First-principles data

Compound  Space group  System  Method  Remark  Result
amorphous 2:1:3 indium-gallium-zinc oxide  -  Zn atom (bonded to 4 O; to 5 O without the defect; 2.13 Å from the defect) at interstitial H (charge -1; as a hydroxyl; nearest metals Zn at 2.1 Å, Zn at 2.3 Å, Zn at 2.4 Å, In at 2.5 Å and In at 2.7 Å)  HSE06 on r2SCAN geometries  such values missed their lab check; a learned potential made the glass; the structure isn't a minimum in HSE06; metals trap two of the electrons, and in HSE06 such forms are almost never as stable as charge +1; includes a lasting rearrangement of the glass  nuclear quadrupole coupling constant C_Q of ⁶⁷Zn -20.2 MHz
wurtzite AlN  P63mc  Ca on Al's site next to a vacancy of Al, net spin 1 μB at charge -1 and 2 μB at charge -2, in a metastable form at charge -2  r²SCAN  the spin is unsure; a lower electronic state was found; the pair isn't bound at some charges; such values missed their lab check  luminescence band width at 0 K for capture of a hole by the defect with charge -2 0.59 eV
the reaction SiH2I2* → SiHI2* + H* on Ni-terminated δ-Ni2Si(100) (axes b < a < c) precovered with 2.9 PF3 per nm²  -  1.05 nm² cell  harmonic transition-state theory on RPBE//rev-vdW-DF2  the layer rearranges into a higher form than its reference, and a lower one may exist  common logarithm of the rate constant of the back reaction in s⁻¹ per site, at 300 °C and unit coverages 9.5; log10 γ (reaction probability per gas-phase collision with the surface, no blocking by the layer, 300 °C) -1.2
pristine p(2×2)-reconstructed Si(100) with buckled dimers  -  C atom (bonded to H, 2 C and Pt; one of 2 alike) of intact adsorbed Pt(MeCp)Me3, surface concentration Γ = 0.85 nm⁻²  HSE06 ΔSCF on r2SCAN+rVV10 geometries  not checked against measurements; partly dissociated, with a bond stretched by over 18%; at best metastable, as a reacted form is lower  core-level C 1s binding-energy shift (relative to C bonded to H, 2 C and Pt in gaseous Pt(MeCp)Me3, a mean over 2 such atoms) -0.41 eV